- tungsten silicide W₅Si₃ (I4/mcm, no. 140), tungsten self-interstitial (Wᵢ): RPBE (remark: the same calculation in r2SCAN missed its lab check on diffusion in compounds; its lowest form is W on Si's site plus Si interstitial; a lower path may exist) saddle-point energy relative to the unreconstructed defect, along c 1.45 eV